When tetragonal Al$_2$CoFeIr$_2$Zr$_2$ [P$\bar{4}$m2] is calculated with DFT (PBEsol), the density is 10.44 g/cm³, the mean distance to the nearest neighbour is 2.668 Å, the lattice constant a is 4.356 Å, the lattice constant c is 6.169 Å and the mean distance from the Zr site to its 8 nearest neighbours is 2.669 Å.